Simulation summary

Calculations on MgTeF6 (space group R-3) with r2SCAN meta-GGA yield a distance to the next valence band of 2.52 eV.
With r2SCAN+rVV10, we obtain for Cs3Rb2AuBi2 (space group R-3m) a distance to the next valence band of 0.00 eV.
With r2SCAN+rVV10, we obtain for C6H18N2O6P2 (space group P21/c) a distance to the next valence band of 0.00 eV.
Calculations on C9H8Br2O3 (space group P21) with r2SCAN+rVV10 yield a distance to the next valence band of 0.09 eV.
With r2SCAN meta-GGA, we obtain for YAu3F12 (space group R-3c) a distance to the next valence band of 0.00 eV.
Calculations on TlBaO2Br (space group Cmcm) with r2SCAN meta-GGA yield a distance to the next valence band of 0.22 eV.
Calculations on K3BS3 (space group P21/c) with r2SCAN+rVV10 yield a distance to the next valence band of 0.00 eV.
With r2SCAN+rVV10, we obtain for KNa2Ag3Cl6 (space group C2/m) a distance to the next valence band of 0.08 eV.
With r2SCAN+rVV10, we obtain for C18H48Si4Sn (space group R3) a distance to the next valence band of 0.00 eV.
With r2SCAN+rVV10, we obtain for TlInCl2 (space group Amm2) a distance to the next valence band of 1.73 eV.
Calculations on CaAg2Se2 (space group P-3m1) with r2SCAN meta-GGA yield a distance to the next valence band of 0.00 eV.
Calculations on CsK2LaBr6 (space group R3) with r2SCAN+rVV10 yield a distance to the next valence band of 0.00 eV.
Calculations on BaSe3 (space group P21212) with r2SCAN+rVV10 yield a distance to the next valence band of 0.00 eV.
With r2SCAN meta-GGA, we obtain for NaPtAlO4 (space group Imma) a distance to the next valence band of 0.02 eV.
Calculations on NaBaP3O6N3H3 (space group C2/m) with r2SCAN meta-GGA yield a distance to the next valence band of 0.32 eV.
With r2SCAN meta-GGA, we obtain for Ba3Rh(BO3)3 (space group R-3) a distance to the next valence band of 0.14 eV.